First-principles data

r2SCAN+rVV10 gives a free-standing (101) slab of monoclinic (P21/c) ZrO2 with 8 cation layers (H2O uptake: 3 per 42 Å² per face) (remark: not checked against measurements) a vertical distance from cation layer 1 to cation layer 2, counted from the surface and averaged over the upper and lower faces of 1.603 Å, a vertical distance from cation layer 2 to cation layer 3, counted from the surface and averaged over the upper and lower faces of 1.746 Å, a vertical distance from cation layer 3 to cation layer 4, counted from the surface and averaged over the upper and lower faces of 1.683 Å and a vertical distance from cation layer 4 to cation layer 5, counted from the surface and averaged over the upper and lower faces of 1.715 Å. r2SCAN+rVV10 predicts that a freestanding HfO2 membrane with (010) faces and 2 cation layers, derived from the polar oIII polymorph (Pca2_1) (polar c axis, optimized in-plane lattice constants, as-cut surface areas used, unpassivated) (remark: not checked against measurements; the film left that phase as it relaxed, and what it became depends on the search) has a vertical distance from cation layer 1 to cation layer 2, counted from the surface and averaged over the upper and lower faces of 2.388 Å. r2SCAN+rVV10 gives free-standing GeO2 in the rutile structure (P42/mnm, (110) slab, thickness = 4 cation layers) (2×1 cell with per-face substitution 1 × (3 O ⟶ 2 N), 36 Å² cell area) (remark: not checked against measurements) a vertical distance from cation layer 1 to cation layer 2, counted from the surface and averaged over the upper and lower faces of 3.112 Å and a vertical distance from cation layer 2 to cation layer 3, counted from the surface and averaged over the upper and lower faces of 3.117 Å. r2SCAN+rVV10 gives a free-standing (110) film of 4 cation layers cut from non-polar orthorhombic (Pbcn) Hf0.5Zr0.5O2 (indexed on a 5.0 × 5.7 × 5.2 Å cell, Hf and Zr in alternate planes, with 2 H2O taken up on each face per 39 Å² cell) (remark: not checked against measurements) a vertical distance from cation layer 1 to cation layer 2, counted from the surface and averaged over the upper and lower faces of 3.732 Å and a vertical distance from cation layer 2 to cation layer 3, counted from the surface and averaged over the upper and lower faces of 3.735 Å.